Simulation summary

According to HISS, As on Al's site near the interface of Al2O3 on cation-terminated In0.5Ga0.5As(001) (3.2 Å into the amorphous Al2O3 from interface 1, the upper cation-terminated (001) face of In0.5Ga0.5As against Al2O3, at a site bonded to 4 O) (remark: one site in one model; one charge is only metastable; not converged with the cell's size; the same calculation in HSE06 missed its lab check) has a +1/0 trap level above the In0.5Ga0.5As valence band edge of -1.11 eV.